gaseous ScCl2(NEt2), name: dichloro(diethylamido)scandium / PBE0-D3(BJ)//ωB97X-D3(BJ) (remark: not checked against measurements) / vertical IE 8.20 eV / ionization energy (adiabatic) 7.69 eV / electron affinity (vertical) 0.36 eV / adiabatic electron affinity 1.09 eV / anion vertical electron detachment energy (VEDE) 1.36 eV
gaseous PMe2(SiMe3), name: dimethyl(trimethylsilyl)phosphine / r2SCAN-D4//ωB97X-D3(BJ) (remark: not checked against measurements) / vertical IE 7.79 eV / ionization energy (adiabatic) 7.04 eV
gaseous PH2(hmds), name: (bis(trimethylsilyl)amino)phosphine / B2GP-PLYP-D3(BJ)//ωB97X-D3(BJ) (remark: not checked against measurements) / vertical IE 8.84 eV / ionization energy (adiabatic) 7.43 eV
gaseous YEt2(NH2), name: amidodiethylyttrium / PBE0-D3(BJ)//ωB97X-D3(BJ) (remark: not checked against measurements) / vertical IE 7.48 eV / adiabatic ionization energy (rearranged cation) 6.86 eV / adiabatic electron affinity (AEA) for forming the rearranged anion 0.43 eV / VDE of the rearranged anion 0.79 eV